DFT results

Formula; Case; Method; Remark; Result
gaseous RhCp(PF3); name: (cyclopentadienyl)(trifluorophosphine)rhodium; PBE0-D3(BJ)//ωB97X-D3(BJ); not checked against measurements; first VDE of the corresponding monoanion 2.17 eV
gaseous B(OH2); name: aquaboron; PBE0-D3(BJ)//ωB97X-D3(BJ); not checked against measurements; vertical detachment energy of the anion (weakly bound fragments) 2.56 eV
gaseous ReOBr; name: bromooxorhenium; r2SCAN-D4//ωB97X-D3(BJ); "not checked against measurements; an electronic state is unsure"; first VDE of the corresponding monoanion 2.18 eV
gaseous Sn(allyl)Cl3; name: (allyl)trichlorotin; r2SCAN-D4//ωB97X-D3(BJ); "not checked against measurements; not a one-electron transition, so may not be a spectrum's first strong band"; vertical detachment energy of the anion (weakly bound fragments) 4.15 eV
gaseous FeI; name: iron monoiodide; B2GP-PLYP-D3(BJ)//ωB97X-D3(BJ); "not checked against measurements; probably a little low, as the bonds to iodine come out too short"; first VDE of the corresponding monoanion 1.61 eV
gaseous SiF3(NEt2); name: (diethylamino)trifluorosilane; PBE0-D3(BJ)//ωB97X-D3(BJ); "not checked against measurements; the ion is at best metastable"; first VDE of the corresponding monoanion 1.75 eV
gaseous SiHCl3; name: trichlorosilane (TCS); r2SCAN-D4//ωB97X-D3(BJ); not checked against measurements; first VDE of the corresponding monoanion 2.72 eV
gaseous Zr(SH); name: (sulfanyl)zirconium; ωB97M-V//ωB97X-D3(BJ); "not checked against measurements; spin-contaminated"; vertical detachment energy of the rearranged anion 1.58 eV
gaseous Sc(SH); name: (sulfanyl)scandium; CCSD(T)//ωB97X-D3(BJ); not checked against measurements; first VDE of the corresponding monoanion 1.35 eV
gaseous HNCO; name: isocyanic acid; ωB97M-V//ωB97X-D3(BJ); "not checked against measurements; the ion is at best metastable"; first VDE of the corresponding monoanion 0.90 eV
gaseous CHFClBr; name: bromochlorofluoromethane; PBE0-D3(BJ)//ωB97X-D3(BJ); "not checked against measurements; not a one-electron transition, so may not be a spectrum's first strong band"; vertical detachment energy of the anion (weakly bound fragments) 3.63 eV
gaseous Mo(CO)(PMe3); name: carbonyl(trimethylphosphine)molybdenum; B2GP-PLYP-D3(BJ)//ωB97X-D3(BJ); "not checked against measurements; a ground state's spin is unsure; spin-contaminated"; first VDE of the corresponding monoanion 0.63 eV
gaseous SnH3I; name: trihydridoiodotin; r2SCAN-D4//ωB97X-D3(BJ); "not checked against measurements; probably a little low, as the bonds to iodine come out too short"; first VDE of the corresponding monoanion 2.16 eV
gaseous HfCp2; name: bis(cyclopentadienyl)hafnium; B2GP-PLYP-D3(BJ)//ωB97X-D3(BJ); "not checked against measurements; more diffuse functions might bind the anion more"; first VDE of the corresponding monoanion 0.16 eV
gaseous Zr(OMe)3(SMe); name: (methanethiolato)trimethoxozirconium; B2GP-PLYP-D3(BJ)//ωB97X-D3(BJ); "not checked against measurements; the ion is at best metastable"; first VDE of the corresponding monoanion 1.06 eV
gaseous Ta(NtBu)Br; name: bromo(tert-butylimido)tantalum; PBE0-D3(BJ)//ωB97X-D3(BJ); not checked against measurements; first VDE of the corresponding monoanion 1.81 eV
gaseous ZnEtF; name: ethylfluorozinc; B2GP-PLYP-D3(BJ)//ωB97X-D3(BJ); "not checked against measurements; the ion is at best metastable"; first VDE of the corresponding monoanion 0.87 eV
gaseous 4-NCC6H4NH2; name: 4-aminobenzonitrile; r2SCAN-D4//ωB97X-D3(BJ); "not checked against measurements; more diffuse functions might bind the anion more; the ion is at best metastable"; first VDE of the corresponding monoanion 0.32 eV
gaseous RhCp(CO); name: carbonyl(cyclopentadienyl)rhodium; ωB97M-V//ωB97X-D3(BJ); not checked against measurements; first VDE of the corresponding monoanion 1.83 eV
gaseous CHF2CN; name: difluoroacetonitrile; PBE0-D3(BJ)//ωB97X-D3(BJ); "not checked against measurements; the ion is at best metastable"; vertical detachment energy of the anion (strongly elongated geometry) 2.61 eV
gaseous RuCl3Br; name: bromotrichlororuthenium; r2SCAN-D4//ωB97X-D3(BJ); not checked against measurements; first VDE of the corresponding monoanion 4.27 eV
gaseous Si(CH2Ph)F3; name: (benzyl)trifluorosilane; ωB97M-V//ωB97X-D3(BJ); "not checked against measurements; the ion is at best metastable"; first VDE of the corresponding monoanion 1.38 eV
gaseous CHClI2; name: chlorodiiodomethane; PBE0-D3(BJ)//ωB97X-D3(BJ); "not checked against measurements; not a one-electron transition, so may not be a spectrum's first strong band"; vertical detachment energy of the anion (weakly bound fragments) 3.32 eV
gaseous HONO; name: nitrous acid; CCSD(T)//ωB97X-D3(BJ); not checked against measurements; first VDE of the corresponding monoanion 0.73 eV
gaseous nBu; name: butyl radical; ωB97M-V//ωB97X-D3(BJ); "not checked against measurements; the ion is at best metastable"; first VDE of the corresponding monoanion 0.43 eV
gaseous TaCl; name: tantalum monochloride; CCSD(T)//ωB97X-D3(BJ); "not checked against measurements; not a one-electron transition, so may not be a spectrum's first strong band"; first VDE of the corresponding monoanion 1.36 eV
gaseous SiF3(OSiMe3); name: trifluoro(trimethylsiloxy)silane; r2SCAN-D4//ωB97X-D3(BJ); "not checked against measurements; the ion is at best metastable"; first VDE of the corresponding monoanion 2.20 eV
gaseous Co(OMe); name: methoxocobalt; r2SCAN-D4//ωB97X-D3(BJ); not checked against measurements; first VDE of the corresponding monoanion 1.35 eV
gaseous SnMe3(OCH2CF3); name: trimethyl(2,2,2-trifluoroethoxo)tin; PBE0-D3(BJ)//ωB97X-D3(BJ); "not checked against measurements; the ion is at best metastable"; first VDE of the corresponding monoanion 1.80 eV
gaseous RuF(CO)3; name: tricarbonylfluororuthenium; B2GP-PLYP-D3(BJ)//ωB97X-D3(BJ); "not checked against measurements; an electronic state is unsure"; first VDE of the corresponding monoanion 3.95 eV
gaseous RhO2; name: rhodium dioxide; B2GP-PLYP-D3(BJ)//ωB97X-D3(BJ); "not checked against measurements; the double hybrid and the other functionals disagree; spin-contaminated"; first VDE of the corresponding monoanion 3.81 eV
gaseous Ru(PH3); name: (phosphine)ruthenium; B2GP-PLYP-D3(BJ)//ωB97X-D3(BJ); "not checked against measurements; a ground state's spin is unsure"; first VDE of the corresponding monoanion 0.57 eV